Calculated properties

Crystal	Symmetry	Case	Theory	Remark	Result	expt.
FeWP2	P63/mmc, hexagonal	-	PET-OMat-S (machine-learned potential)	-	G_Hill 91.00 GPa; Hill-averaged Young's modulus 233.9 GPa; elastic constant C11 278.2 GPa; elastic constant C12 177.9 GPa; elastic constant C13 121.1 GPa; elastic constant C33 253.1 GPa	-
Ni2N (dinickel nitride)	Pnnm, orthorhombic	-	SevenNet-0 (machine-learned potential)	doubtful: it relaxed to a cell whose proportions differ from the given one's by over 8%	G_Hill 24.85 GPa; Hill-averaged Young's modulus 71.79 GPa; max. Γ phonon freq. (computed cell) 443.2 1/cm; Hill-averaged Poisson ratio 0.445; longitudinal sound velocity v_l (polycrystalline) 5.686 km/s; transverse elastic wave velocity in the polycrystal 1.793 km/s	-
ZnAs2 (zinc diarsenide)	I4122, tetragonal	-	PBEsol	-	G_Hill 30.41 GPa; Hill-averaged Young's modulus 77.02 GPa; elastic constant C11 69.67 GPa; elastic constant C12 49.28 GPa; elastic constant C13 38.04 GPa; elastic constant C33 108.7 GPa	-
HfTiAs	Cmm2, orthorhombic	2 + 2 superlattice	PET-OMAD-S (machine-learned potential)	-	G_Hill 52.77 GPa; Hill-averaged Young's modulus 139.7 GPa; Hill-averaged Poisson ratio 0.324; longitudinal sound velocity v_l (polycrystalline) 4.572 km/s; transverse elastic wave velocity in the polycrystal 2.335 km/s; Debye temperature (elastic) 301.6 K	-
MgYCuAs2	P3m1, trigonal	-	PBEsol	-	G_Hill 42.77 GPa; Hill-averaged Young's modulus 108.1 GPa; elastic constant C11 151.5 GPa; elastic constant C12 48.07 GPa; elastic constant C13 46.52 GPa; elastic constant C33 108.9 GPa	-
TaNbPd2	Pmma	1 + 1 superlattice	PET-MAD-S 1.6 (machine-learned potential)	-	G_Hill 45.23 GPa; Hill-averaged Young's modulus 125.5 GPa; Hill-averaged Poisson ratio 0.388; longitudinal sound velocity v_l (polycrystalline) 4.483 km/s; transverse elastic wave velocity in the polycrystal 1.921 km/s; Debye temperature (elastic) 254.0 K	-
Ta5VPdAu	Pmm2, orthorhombic	1 + 1 superlattice	PET-OMat-S (machine-learned potential)	-	G_Hill 64.21 GPa; Hill-averaged Young's modulus 172.7 GPa; max. Γ phonon freq. (computed cell) 259.1 1/cm; Hill-averaged Poisson ratio 0.345; longitudinal sound velocity v_l (polycrystalline) 4.222 km/s; transverse elastic wave velocity in the polycrystal 2.054 km/s	-
Cr2Ir2CoNi	Pm, monoclinic	1 + 1 superlattice	MACE-MPA-0 (machine-learned potential)	-	G_Hill 125.5 GPa; Hill-averaged Young's modulus 321.7 GPa; max. Γ phonon freq. (computed cell) 218.2 1/cm; Hill-averaged Poisson ratio 0.281; longitudinal sound velocity v_l (polycrystalline) 5.477 km/s; transverse elastic wave velocity in the polycrystal 3.021 km/s	-
SrO (strontia)	P63/mmc, hexagonal	-	rigid-ion Morse (force field)	-	G_Hill 38.08 GPa; Hill-averaged Young's modulus 97.39 GPa; elastic constant C11 112.5 GPa; elastic constant C12 53.84 GPa; elastic constant C13 38.26 GPa; elastic constant C33 182.0 GPa	SrO (Fm-3m): shear modulus 58.7 GPa; SrO (cubic, Fm-3m): Young's modulus 143 GPa (polycrystal, 293 K)
Ni2AlSi2	P-3m1, trigonal	-	SevenNet-l3i5 (machine-learned potential)	-	G_Hill 31.57 GPa; Hill-averaged Young's modulus 88.69 GPa; elastic constant C11 208.3 GPa; elastic constant C12 119.8 GPa; elastic constant C13 126.7 GPa; elastic constant C33 233.5 GPa	-
MoW	P4/nmm, tetragonal	2 + 2 superlattice	EAM (force field)	-	G_Hill 138.6 GPa; Hill-averaged Young's modulus 358.9 GPa; Hill-averaged Poisson ratio 0.295; longitudinal sound velocity v_l (polycrystalline) 5.695 km/s; transverse elastic wave velocity in the polycrystal 3.072 km/s; Debye temperature (elastic) 406.7 K	-
K2AlInSb2	P21/m, monoclinic	4 + 4 superlattice	PET-OMAD-S (machine-learned potential)	-	G_Hill 8.40 GPa; Hill-averaged Young's modulus 22.38 GPa; Hill-averaged Poisson ratio 0.332; longitudinal sound velocity v_l (polycrystalline) 2.964 km/s; transverse elastic wave velocity in the polycrystal 1.488 km/s; Debye temperature (elastic) 153.7 K	-
Ba2HFI2	P21/m, monoclinic	2 + 2 superlattice	PET-MAD-S 1.6 (machine-learned potential)	-	G_Hill 15.64 GPa; Hill-averaged Young's modulus 39.41 GPa; Hill-averaged Poisson ratio 0.260; longitudinal sound velocity v_l (polycrystalline) 3.040 km/s; transverse elastic wave velocity in the polycrystal 1.732 km/s; Debye temperature (elastic) 186.3 K	-
Co2Zn2SnGe	Cm, monoclinic	2 + 2 superlattice	MACE-MPA-0 (machine-learned potential)	-	G_Hill 52.91 GPa; Hill-averaged Young's modulus 134.9 GPa; Hill-averaged Poisson ratio 0.275; longitudinal sound velocity v_l (polycrystalline) 4.720 km/s; transverse elastic wave velocity in the polycrystal 2.629 km/s; Debye temperature (elastic) 346.6 K	-
Ti2CrCo	P4/mmm, tetragonal	-	MACE-MPA-0 (machine-learned potential)	-	G_Hill 57.49 GPa; Hill-averaged Young's modulus 154.9 GPa; elastic constant C11 271.1 GPa; elastic constant C12 119.8 GPa; elastic constant C13 116.3 GPa; elastic constant C33 270.1 GPa	-
Co2PtCu3	Amm2, orthorhombic	-	SevenNet-0 (machine-learned potential)	-	G_Hill 46.58 GPa; Hill-averaged Young's modulus 127.3 GPa; max. Γ phonon freq. (computed cell) 226.0 1/cm; Hill-averaged Poisson ratio 0.366; longitudinal sound velocity v_l (polycrystalline) 4.453 km/s; transverse elastic wave velocity in the polycrystal 2.045 km/s	-
InAl2NP2	P3m1	-	PET-MAD-S 1.6 (machine-learned potential)	-	G_Hill 48.73 GPa; Hill-averaged Young's modulus 124.7 GPa; elastic constant C11 171.1 GPa; elastic constant C12 57.93 GPa; elastic constant C13 49.18 GPa; elastic constant C33 191.9 GPa	-
SiSn	F-43m, cubic	-	vdW-DF-C09	-	G_Hill 34.89 GPa; Hill-averaged Young's modulus 86.44 GPa; elastic constant C44 44.20 GPa; transverse elastic wave velocity in the polycrystal 2.813 km/s; Debye temperature (elastic) 307.1 K	-
TiCo2AsP	P-3m1, trigonal	2 + 2 superlattice	SevenNet-l3i5 (machine-learned potential)	-	G_Hill 37.18 GPa; Hill-averaged Young's modulus 103.1 GPa; elastic constant C11 218.5 GPa; elastic constant C12 146.8 GPa; elastic constant C13 108.8 GPa; elastic constant C33 200.6 GPa	-
Mg2SnSiN4	Cm	1 + 1 superlattice	PET-OMAD-S+D3(BJ) (machine-learned potential)	-	G_Hill 70.24 GPa; Hill-averaged Young's modulus 182.1 GPa; max. Γ phonon freq. (computed cell) 900.9 1/cm; Hill-averaged Poisson ratio 0.296; longitudinal sound velocity v_l (polycrystalline) 7.505 km/s; transverse elastic wave velocity in the polycrystal 4.037 km/s	-
FeCo2Pt2Pd3	I4mm, tetragonal	1 + 1 superlattice	MACE-MPA-0 (machine-learned potential)	-	G_Hill 80.28 GPa; Hill-averaged Young's modulus 212.4 GPa; max. Γ phonon freq. (computed cell) 206.6 1/cm; Hill-averaged Poisson ratio 0.323; longitudinal sound velocity v_l (polycrystalline) 4.863 km/s; transverse elastic wave velocity in the polycrystal 2.487 km/s	-
B8 barium monoxide	-	-	rigid-ion Morse (force field)	-	G_Hill 26.77 GPa; Hill-averaged Young's modulus 69.27 GPa; elastic constant C11 78.00 GPa; elastic constant C12 43.94 GPa; elastic constant C13 34.30 GPa; elastic constant C33 129.8 GPa	BaO (rock salt, Fm-3m): shear modulus 36.79 GPa (296 K, adiabatic, Hill average of single-crystal constants, ultrasonic pulse)
LaAlTeSe	P1	2 + 2 superlattice	PET-OMAD-S (machine-learned potential)	-	G_Hill 28.47 GPa; Hill-averaged Young's modulus 72.20 GPa; Hill-averaged Poisson ratio 0.268; longitudinal sound velocity v_l (polycrystalline) 3.907 km/s; transverse elastic wave velocity in the polycrystal 2.200 km/s; Debye temperature (elastic) 245.1 K	-
Pd2AlSn	Pmc21	1 + 1 superlattice	MACE-MPA-0 (machine-learned potential)	-	G_Hill 32.37 GPa; Hill-averaged Young's modulus 87.26 GPa; max. Γ phonon freq. (computed cell) 272.9 1/cm; Hill-averaged Poisson ratio 0.348; longitudinal sound velocity v_l (polycrystalline) 4.086 km/s; transverse elastic wave velocity in the polycrystal 1.973 km/s	-
rock-salt scandium mononitride	-	-	r2SCAN	-	G_Hill 168.4 GPa; Hill-averaged Young's modulus 400.0 GPa; elastic constant C11 419.3 GPa; elastic constant C12 110.4 GPa; elastic constant C44 178.5 GPa; Hill-averaged Poisson ratio 0.188	-
TiCoNiAl2	Pc	2 + 2 superlattice	EAM (force field)	doubtful: it relaxed to a cell whose proportions differ from the given one's by over 8%	G_Hill 40.04 GPa; Hill-averaged Young's modulus 105.4 GPa; Hill-averaged Poisson ratio 0.317; longitudinal sound velocity v_l (polycrystalline) 5.482 km/s; transverse elastic wave velocity in the polycrystal 2.840 km/s; Debye temperature (elastic) 386.5 K	-
Rb2K2ZnCdPbSn	Cm, monoclinic	1 + 1 superlattice	PET-MAD-S 1.6 (machine-learned potential)	-	G_Hill 6.99 GPa; Hill-averaged Young's modulus 17.75 GPa; max. Γ phonon freq. (computed cell) 220.7 1/cm; Hill-averaged Poisson ratio 0.270; longitudinal sound velocity v_l (polycrystalline) 2.372 km/s; transverse elastic wave velocity in the polycrystal 1.331 km/s	-
NbVMo2B4	Amm2	-	PET-OMAD-S (machine-learned potential)	-	G_Hill 180.2 GPa; Hill-averaged Young's modulus 439.6 GPa; Hill-averaged Poisson ratio 0.220; longitudinal sound velocity v_l (polycrystalline) 8.027 km/s; transverse elastic wave velocity in the polycrystal 4.812 km/s; Debye temperature (elastic) 733.1 K	-
InGaAs2	P3m1, trigonal	2 + 2 superlattice	GFN1-xTB (tight binding)	-	G_Hill 17.04 GPa; Hill-averaged Young's modulus 46.56 GPa; Hill-averaged Poisson ratio 0.366; empirical-model Hv 2.573 GPa; longitudinal sound velocity v_l (polycrystalline) 3.827 km/s; transverse elastic wave velocity in the polycrystal 1.760 km/s	-
FeNi4	I4/m, tetragonal	-	MACE-MPA-0 (machine-learned potential)	-	G_Hill 93.98 GPa; Hill-averaged Young's modulus 244.1 GPa; elastic constant C11 304.4 GPa; elastic constant C12 135.9 GPa; elastic constant C13 167.0 GPa; elastic constant C33 268.7 GPa	-
ZrNb2Cd	P42/mmc, tetragonal	-	SevenNet-l3i5 (machine-learned potential)	-	G_Hill 33.97 GPa; Hill-averaged Young's modulus 94.51 GPa; elastic constant C11 245.0 GPa; elastic constant C12 119.0 GPa; elastic constant C13 112.7 GPa; elastic constant C33 158.7 GPa	-
Cd2C3	C2/m, monoclinic	-	PET-OMat-S (machine-learned potential)	doubtful	G_Hill 24.38 GPa; Hill-averaged Young's modulus 66.09 GPa; max. Γ phonon freq. (computed cell) 1692 1/cm; Hill-averaged Poisson ratio 0.355; longitudinal sound velocity v_l (polycrystalline) 4.421 km/s; transverse elastic wave velocity in the polycrystal 2.095 km/s	-